Calculated properties

| formula | system | theory | remark | log10 of the rate constant of crossing the barrier in s⁻¹ (from the adsorbed state, 25 °C) | log10 of the rate constant of crossing the barrier in s⁻¹ (from the adsorbed state, 250 °C) | log10 of the rate constant of crossing the barrier in s⁻¹ (from the adsorbed state, 600 °C) |
|---|---|---|---|---|---|---|
| α-cristobalite SiO2(101) with 4.9 single silanols per nm² | etch step (*O)3Si(OH) + HF(g) + H2O(g) → (*O)3SiF + H2O(g) + H2O(g) (HF replacing OH, with H2O as the proton's relay), 1.63 nm² cell | transition-state theory on ωB97M-V//r²SCAN+rVV10 with a CCSD(T) cluster correction | r2SCAN+rVV10 missed its lab check on barriers; a lower path may exist | -5.4 | 3.1 | 7.7 |